Calculated properties

Q: What does r2SCAN-D4/SMD//B3LYP-D4 with no outer waters and a literature proton hydration energy give for the aqueous equilibrium [Ba(C6H6O7)(H2O)8] ⇌ [Ba(C6H5O7)(H2O)5]⁻ + 3 H2O + H⁺ (ligand, in any protonation state: citrate) (remark: the same calculation in ωB97M-V/SMD missed its lab check; the method's mean absolute error on like measurements is 4.0 log units)?
A: The negative base-10 logarithm of the acid dissociation constant at 25 °C is 3.3.

Task: estimate the LC-ωPBE-D3(BJ)/SMD//B3LYP-D4 with no outer waters and a literature proton hydration energy result for [Pt(C2HO4)(H2O)3]⁺ = [Pt(C2O4)(H2O)2] + H2O + H⁺ (aqueous) (ligand, in any protonation state: oxalate) (remark: the same calculation in ωB97M-V/SMD missed its lab check; the method's mean absolute error on like measurements is 4.1 log units).
Answer: negative base-10 logarithm of the acid dissociation constant at 25 °C -6.6

Q: What does PBE0-D3(BJ)/SMD//B3LYP-D4 with no outer waters and a literature proton hydration energy give for the reaction [Sn(C6H5N3)(H2O)3]²⁺ ⇌ [Sn(C6H5N3)(OH)(H2O)2]⁺ + H⁺ in aqueous solution (ligand, in any protonation state: benzotriazole) (remark: the same calculation in ωB97M-V/SMD missed its lab check; the method's mean absolute error on like measurements is 4.1 log units)?
A: The negative base-10 logarithm of the acid dissociation constant at 25 °C is 2.3.

Q: What does DLPNO-CCSD(T)/CBS//B3LYP-D4 plus ωB97M-V/SMD solvation with no outer waters and a literature proton hydration energy give for the aqueous equilibrium [As(C2H3O2)(OH)2] ⇌ [AsO(C2H3O2)(OH)]⁻ + H⁺ (ligand, in any protonation state: acetate) (remark: the same calculation in ωB97M-V/SMD missed its lab check; the method's mean absolute error on like measurements is 4.4 log units)?
A: The negative base-10 logarithm of the acid dissociation constant at 25 °C is 11.1.

Task: estimate the ωB97M-V/SMD//B3LYP-D4 with no outer waters and a literature proton hydration energy result for the aqueous equilibrium [Ce(C2H4NO2)2(H2O)5]⁺ ⇌ [Ce(C2H4NO2)2(OH)(H2O)3] + H2O + H⁺ (ligand, in any protonation state: glycinate) (remark: this method missed its lab check; the method's mean absolute error on like measurements is 4.1 log units).
Answer: negative base-10 logarithm of the acid dissociation constant at 25 °C 10.7 and standard molar Gibbs energy of reaction at 25 °C 61.0 kJ/mol

Task: estimate the ωB97M-V/SMD//B3LYP-D4 with 12 explicit outer waters result for the equilibrium [Ca(C2H4NO2)(H2O)5]⁺ + H2O ⇌ [Ca(C2H4NO2)(OH)(H2O)5] + H⁺ in aqueous solution (ligand, in any protonation state: glycinate) (remark: this method missed its lab check; the method's mean absolute error on like measurements is 1.6 log units).
Answer: negative base-10 logarithm of the acid dissociation constant at 25 °C 12.9 and standard molar Gibbs energy of reaction at 25 °C 73.4 kJ/mol

Task: estimate the r2SCAN-D4/SMD//B3LYP-D4 with 12 explicit outer waters result for Pb(HSO4)(H2O)6+ = Pb(SO4)(H2O)3 + 3 H2O + H+ (aqueous) (ligand, in any protonation state: sulfate) (remark: the same calculation in ωB97M-V/SMD missed its lab check; the method's mean absolute error on like measurements is 2.6 log units).
Answer: negative base-10 logarithm of the acid dissociation constant at 25 °C -0.5

Task: estimate the r2SCAN-D4/SMD//B3LYP-D4 with no outer waters and a literature proton hydration energy result for the loss of H⁺ from the neutral complex [Sn(C3H2O4)(OH)2(H2O)2] to give [Sn(C3H2O4)(OH)3(H2O)]⁻ in water (ligand, in any protonation state: malonate) (remark: the same calculation in ωB97M-V/SMD missed its lab check; the method's mean absolute error on like measurements is 4.0 log units).
Answer: negative base-10 logarithm of the acid dissociation constant at 25 °C 0.1

Task: estimate the r2SCAN-D4/SMD//B3LYP-D4 with 12 explicit outer waters result for the addition of H2O to [Mn(C6H5O7)(H2O)4]⁻ with loss of H⁺ to form [Mn(C6H5O7)(OH)(H2O)4]²⁻ in aqueous media (ligand, in any protonation state: citrate) (remark: the same calculation in ωB97M-V/SMD missed its lab check; the method's mean absolute error on like measurements is 2.6 log units).
Answer: negative base-10 logarithm of the acid dissociation constant at 25 °C 12.7

Q: What does ωB97M-V/C-PCM//B3LYP-D4 with no outer waters and a literature proton hydration energy give for the loss of H⁺ from the neutral complex [Te(HO2)(OH)3] to give [TeO(HO2)(OH)2]⁻ in water (ligand, in any protonation state: peroxide) (remark: the same calculation in ωB97M-V/SMD missed its lab check)?
A: The negative base-10 logarithm of the acid dissociation constant at 25 °C is 6.3.

Task: estimate the DLPNO-CCSD(T)/CBS//B3LYP-D4 plus ωB97M-V/SMD solvation with no outer waters and a literature proton hydration energy result for the aqueous equilibrium [Sb(H3SiO4)(OH)2] + H2O ⇌ [Sb(H2SiO4)(OH)2(H2O)]⁻ + H⁺ (ligand, in any protonation state: silicate) (remark: the same calculation in ωB97M-V/SMD missed its lab check; the method's mean absolute error on like measurements is 4.4 log units).
Answer: negative base-10 logarithm of the acid dissociation constant at 25 °C 15.7

Task: estimate the ωB97M-V/C-PCM//B3LYP-D4 with no outer waters and a literature proton hydration energy result for the dissociation step [Co(C6H6O7)(H2O)3]⁺ = [Co(C6H5O7)(H2O)3] + H⁺ (aqueous) (ligand, in any protonation state: citrate) (remark: the same calculation in ωB97M-V/SMD missed its lab check; a species may have a lower form).
Answer: negative base-10 logarithm of the acid dissociation constant at 25 °C -7.9

Q: What does ωB97M-V/SMD//B3LYP-D4 with 12 explicit outer waters plus a DLPNO-CCSD(T) correction found without them give for the H⁺-releasing reaction of aqueous [As(C2O4)(OH)4]⁻ to [AsO2(C2O4)(OH)]²⁻ + H2O + H⁺ (ligand, in any protonation state: oxalate) (remark: the same calculation in ωB97M-V/SMD missed its lab check; the method's mean absolute error on like measurements is 1.9 log units)?
A: The negative base-10 logarithm of the acid dissociation constant at 25 °C is 1.9.

Q: What does r2SCAN-D4/SMD//B3LYP-D4 with 12 explicit outer waters give for the conversion of aqueous [Hg(C2H3N3)(H2O)5]²⁺ to [Hg(C2H3N3)(OH)(H2O)2]⁺ and H⁺ accompanied by loss of 2 H2O molecules (ligand, in any protonation state: 1,2,4-triazole) (remark: the same calculation in ωB97M-V/SMD missed its lab check; the method's mean absolute error on like measurements is 2.6 log units)?
A: The negative base-10 logarithm of the acid dissociation constant at 25 °C is 0.5.

Q: What does LC-ωPBE-D3(BJ)/SMD//B3LYP-D4 with no outer waters and a literature proton hydration energy give for the aqueous equilibrium [Mg(C6H6O7)(H2O)3] ⇌ [Mg(C6H5O7)(H2O)3]⁻ + H⁺ (ligand, in any protonation state: citrate) (remark: the same calculation in ωB97M-V/SMD missed its lab check; the method's mean absolute error on like measurements is 4.1 log units)?
A: The negative base-10 logarithm of the acid dissociation constant at 25 °C is 6.2.

Task: estimate the ωB97M-V/SMD//B3LYP-D4 with 12 explicit outer waters result for [Cd(C2H3O2)(H2O)5]⁺ = [Cd(C2H3O2)(OH)(H2O)3] + H2O + H⁺ (aqueous) (ligand, in any protonation state: acetate) (remark: this method missed its lab check; the method's mean absolute error on like measurements is 1.6 log units).
Answer: negative base-10 logarithm of the acid dissociation constant at 25 °C 9.3 and standard molar Gibbs energy of reaction at 25 °C 53.3 kJ/mol

Q: What does ωB97M-V/SMD//B3LYP-D4 with 12 explicit outer waters give for Ba(C4H5O6)(H2O)8+ = Ba(C4H4O6)(H2O)6 + 2 H2O + H+ (aqueous) (ligand, in any protonation state: L-tartrate) (remark: this method missed its lab check; the method's mean absolute error on like measurements is 1.6 log units)?
A: The negative base-10 logarithm of the acid dissociation constant at 25 °C is 0.4 and the standard molar Gibbs energy of reaction at 25 °C is 2.3 kJ/mol.